First-principles data

We ran PBE+D3(BJ)+U on CdSnO2 in #99 and found that its V/N is 17.0 A^3/atom.

When ordered Hf0.4Ti0.6N in #139 is calculated with PBE, the V/N is 10.6 A^3/atom.